Crystal, System, Functional, Remark, q_Bader of the reacting Ti atom at the TS [e], q_Bader of the reacting F atom at the TS [e]
"hydroxylated anatase TiO2(001), with 4.7 terminal OH per nm²", "reaction O-H* + TiF4 → O-TiF3* + HF (first ligand exchange), 1.28 nm² cell", r²SCAN+rVV10, the saddle covers only part of the step, 2.45, -0.71